Task: estimate the MACE-MPA-0 (machine-learned potential) result for InGaAl2Sb4 [Pm].
Answer: formation energy -0.14 eV/atom

Task: estimate the GFN1-xTB (tight binding) result for GeSi2N4 [Imma] (+0.8% biaxial strain in the (001) plane).
Answer: energy relative to the unstrained cell 1.591 meV/atom and mean in-plane stress, positive in tension 3.333 GPa

Q: What does DFT (PBEsol) give for NiCuIn [P3m1] (at 5 GPa)?
A: The density of states within about 0.4 eV of the Fermi level is 0.489 states/eV per atom.

Q: What does DFT (PBE) give for V3Se4 [C2/m] (-1% biaxial strain in the (001) plane)?
A: The calculated band gap is 0.00 eV.

Task: estimate the optB88-vdW result for ordered Mg0.5Zn0.5O [P3m1] (+1% biaxial strain in the (0001) plane).
Answer: volume 12.3 Å³/atom

Q: What does DFT (PBE) give for ordered Sn0.5Si0.5O2 [Cmmm] (+1% uniaxial strain along [001])?
A: The static dielectric constant is 14.8.

Task: estimate the PBE+D3(BJ) result for Al2NP [P-6m2] (at 2 GPa).
Answer: calculated band gap 0.00 eV

Experimentally, YScO3 (perovskite, Pnma) has a density of 4.931 g/cm³ (from unit-cell volume).
Q: What does DFT (PBE) give for yttrium scandate (YScO3) [I4/mcm]?
A: The density is 4.805 g/cm³, the mean distance to the nearest neighbour is 2.111 Å, the lattice constant a is 5.626 Å, the lattice constant c is 7.942 Å and the mean distance from the Y site to its 4 nearest neighbours is 2.375 Å.